Al(C2H5)(acac) adsorbed on Al/Cu-terminated θ-CuAl2(101), acac: acetylacetonate by rev-vdW-DF2 => longest Al-O bond length within the adsorbate 1.87 Å, longest C-O bond length within the adsorbate 1.48 Å